HfNbS4 (space group P2/m, monoclinic), freestanding sheet, 1-layer; LDA (remark: doubtful: it includes the strain energy of another functional's geometry); heat of formation -1.4 eV atom⁻¹
tetragonal perovskite monostrontium ruthenate (space group I4/mcm, tetragonal), N substitutional on O (6-fold site), 16.7% N-doped; HSE06; total spin magnetic moment of the cell 1 μ_B; maximum spin magnetic moment on a single atom 0.372 μ_B
Ca3CO (space group Pm-3m, cubic); PBEsol; V/N 18 Å3/atom
Ga2TeSe (space group R3m, rhombohedral); PBE+D3(BJ); heat of formation -0.4 eV atom⁻¹
PdTa2S3Se3 (space group Cm, monoclinic), freestanding sheet, layer count 2; PBE+D3(BJ); calculated electronic band gap 0.0 eV
ScAl3O6 (space group R3, rhombohedral), neutral antisite Sc on the Al sublattice (site 1 of 3), supercell size: 40 atoms, reference: pure elements; r²SCAN+D3(BJ)-ATM; formation energy -0.5 eV
Mg2Cd4Zn4TeS9 (space group Cm), close pair; r²SCAN (remark: doubtful: the cells may differ in a second way, such as a distortion that only some of them made, so their differences needn't come from the stated change); defect pairing energy (negative when pairing is favourable) -1.001 eV
SiGe7 (space group P-43m); PBE; V/N 23 Å3/atom
In3Al2As2Sb3 (space group Imm2), (100) surface, 8.9 Å film; LDA; electron affinity (EA) 4.2 eV
CoRu (space group Cmcm, orthorhombic); LDA (remark: doubtful: it includes the strain energy of another functional's geometry); heat of formation 0.1 eV atom⁻¹
Mg3Sc (space group Pm-3m), Pb substituting for Mg, 1 in 24; PBEsol; ΔE_sub -1.0 eV
Ru3Ni (space group P-6m2, hexagonal), neutral Ni monovacancy, 36-atom simulation cell, +1% equibiaxial strain parallel to (0001); r²SCAN; electronic density of states near the Fermi level (within about 0.4 eV) 1.020 states/eV per atom
elemental silicon (space group R-3m, rhombohedral), (111) biaxial strain, ε_∥ = +1%; PBE (remark: doubtful: the k-points may have missed a band edge, or a crossing of bands); calculated largest E_g near the Fermi energy 0.598 eV; calculated gap between the highest occupied and lowest unoccupied levels 0.598 eV; vs experiment: unstrained Si (phase not stated): band gap = 1.17 eV (minimum gap)
Ca2Zn2S3Se (space group P3m1), (11-20) surface, 8.3 Å film; PBE; surface energy σ 0.3 J/m^2
Al3GaSb3As (space group R3m); PBEsol (remark: doubtful: the gap is so narrow that the bands may be inverted); electron effective mass m* 0.12 m_0
Ga2AlPAs2 (space group P3m1, trigonal), (11-20) surface plane, 8.0-Å-thick slab; PBE+D3(BJ); ionization potential (IP) 5.1 eV
Ru2ZnGe (space group P4/mmm, tetragonal), neutral antisite Zn on the Ge sublattice, 32-atom supercell; PBEsol; average outward relaxation of the first-neighbor shell around the defect 0.043 Å; maximum change in position of a host atom 0.051 Å
Pt2CuAl6 (space group P-3m1, trigonal), (10-10) surface plane, 7.2-Å-thick slab; PBEsol; vacuum work function 4.4 eV
MgZnO2 (space group R-3m), Cl substituting for O, 1 in 14; PBE; ΔE_sub 4.7 eV
TiW (space group Cmmm, orthorhombic), (100) surface plane, 7.8-Å-thick slab; PBE; vacuum work function 3.6 eV
WMoGe2Si2, (100) film, about 8 Å thick (on the ordered crystal's own axes), with Hf for the outermost Ge; PBE; calculated electronic band gap 0.0 eV
Sc3RuC4 (space group Immm, orthorhombic), (100) surface plane, 6.6-Å-thick slab; PBEsol; electronic density of states near the Fermi level (within about 0.2 eV) 0.697 states/eV per atom
Ni2GeSi (space group Pmn21, orthorhombic), (100) surface plane, 10.2-Å-thick slab; vdW-DF-cx; electronic density of states near the Fermi level (within about 0.2 eV) 0.393 states/eV per atom
TiNbCo3Al3 (space group R-3m, rhombohedral), Ni substitutional on Co, 1/12 substitution; PBEsol; ΔE_sub -0.2 eV